Simulation summary

GaBAsSb in P3m1 by DFT (LDA) → density of states within about 0.2 eV of the Fermi level 0.374 states/eV per atom, mean Fermi velocity 8.869 10⁵ m/s
TiCoAgAl in P4mm by DFT-PBE → volume 15 Å³ per atom
In2PBi in R3m by DFT-PBEsol → lattice constant a 4.427 Å, lattice constant c 22.10 Å, density 6.235 g/cm³, mean distance to the nearest neighbour 2.642 Å, shortest distance from Bi to its first shell of neighbours 2.829 Å, longest distance from Bi to its first shell of neighbours 2.912 Å
IrCoNi2Si4 in Pm, +2.4% biaxial strain in the (001) plane by DFT-PBEsol → lattice constant a 5.373 Å, lattice constant b 3.322 Å, lattice constant c 5.677 Å, density 7.881 g/cm³, mean distance to the nearest neighbour 2.306 Å, shortest distance from Si to its first shell of neighbours 2.256 Å